Simulation summary

Compound & Space group & System & Method & Conduction-band effective mass [m0] \\
\hline
Al₃GaB₂P₆ & Cm, #8 & (100) in-plane biaxial strain of -1.5% & DFT (PBE) & 0.33 \\
MoW₃S₃Se₅ & P3m1, #156 & (0001) in-plane biaxial strain of -3.6% & PBE+D3(BJ) & 0.48 \\